compound & space group & method & largest single-site spin moment (m_max) [μB] \\
\hline
Rb2KMnF6 & I4/m & WC & 3.619 \\